Calculations on the (010) facet of Sr₄Au₃Zn in Pmm2, orthorhombic (slab: large) with the study of adsorption in BEEF-vdW (on RPBE's structures) yield a BEEF-vdW ensemble standard deviation of the COOH adsorption energy of 0.28 eV, a BEEF-vdW ensemble standard deviation of the HCOO adsorption energy of 0.35 eV and a Bayesian error estimate σ for the difference in COOH and HCOO adsorption energies (BEEF-vdW) of 0.11 eV. With the study of adsorption in BEEF-vdW (on RPBE's structures), we obtain for the (100) facet of CaCu₂In in Pmma, orthorhombic (slab: large) a BEEF-vdW ensemble standard deviation of the COOH adsorption energy of 0.22 eV, a BEEF-vdW ensemble standard deviation of the HCOO adsorption energy of 0.36 eV and a Bayesian error estimate σ for the difference in COOH and HCOO adsorption energies (BEEF-vdW) of 0.23 eV. Calculations on the (0001) facet of CuGeAsS in R3m, rhombohedral with the study of adsorption in BEEF-vdW (on RPBE's structures) yield a BEEF-vdW ensemble standard deviation of the COOH adsorption energy of 0.30 eV, a Bayesian error estimate σ for the difference in COOH and HCOO adsorption energies (BEEF-vdW) of 0.15 eV and a BEEF-vdW ensemble standard deviation of the HCOO adsorption energy of 0.33 eV. With the study of adsorption in BEEF-vdW (on RPBE's structures), we obtain for the (131̄) facet of AgAu₄Sn in C2/m, monoclinic (slab: large) a BEEF-vdW ensemble standard deviation of the COOH adsorption energy of 0.18 eV, a BEEF-vdW ensemble standard deviation of the HCOO adsorption energy of 0.39 eV and a Bayesian error estimate σ for the difference in COOH and HCOO adsorption energies (BEEF-vdW) of 0.34 eV. With the study of adsorption in BEEF-vdW (on RPBE's structures), we obtain for the (110) facet of PdAuIn₂ in Fm3̄m, cubic a BEEF-vdW ensemble standard deviation of the COOH adsorption energy of 0.39 eV. With the study of adsorption in BEEF-vdW (on RPBE's structures), we obtain for the (101̄) facet of Au₈In₃Sn in Cm, monoclinic a BEEF-vdW ensemble standard deviation of the COOH adsorption energy of 0.27 eV, a Bayesian error estimate σ for the difference in COOH and HCOO adsorption energies (BEEF-vdW) of 0.17 eV and a BEEF-vdW ensemble standard deviation of the HCOO adsorption energy of 0.28 eV. Calculations on the (001) facet of CaCu₂Si₂ in I4/mmm, tetragonal (slab: large) with the study of adsorption in BEEF-vdW (on RPBE's structures) yield a BEEF-vdW ensemble standard deviation of the COOH adsorption energy of 0.24 eV, a BEEF-vdW ensemble standard deviation of the HCOO adsorption energy of 0.35 eV and a Bayesian error estimate σ for the difference in COOH and HCOO adsorption energies (BEEF-vdW) of 0.19 eV. Calculations on the (011̄5) facet of Li₃Au₂In₃ in R3m, rhombohedral with the study of adsorption in BEEF-vdW (on RPBE's structures) yield a BEEF-vdW ensemble standard deviation of the COOH adsorption energy of 0.26 eV.